crystal & symmetry & case & theory & remark & result \\
\hline
beta-Si3N4 & P63/m & P on Si's site next to a vacancy of N, on the N site with 3 Si neighbours at a mean 1.74 Å, net spin 1 μB at charge +1 and 0 μB at charge 0 & HISS & one charge is never the lowest (negative U); such values missed their lab check & vertical emission energy for radiative electron capture at charge state +1 3.53 eV; vertical absorption energy for exciting an electron from the defect at charge 0 to the conduction band 5.59 eV; vertical optical emission energy, defect to valence band, charge 0 before capture 1.03 eV; vertical optical ionization energy, hole to the valence band, initial charge state +1 3.09 eV \\
4H-SiC & P63mc & As on Si's site next to Cl on C's site, on the hexagonal site of Si and the quasi-cubic site of C, net spin 0 μB at charge +2 and 1 μB at charge +1, in a metastable form at charge +1 & HISS & such values missed their lab check & vertical emission energy for radiative electron capture at charge state +2 0.43 eV; vertical absorption energy for exciting an electron from the defect at charge +1 to the conduction band 1.74 eV; vertical optical emission energy, defect to valence band, charge +1 before capture 1.94 eV; vertical optical ionization energy, hole to the valence band, initial charge state +2 3.25 eV \\